Calculated properties

[r2SCAN+rVV10] Bi3 Ca1 Ti1 (Pbcm): formation energy from the elements = -0.48 eV per atom
[r2SCAN+rVV10] (CH3NH3)2AgRuCl6 (P-1): formation energy from the elements = -0.57 eV per atom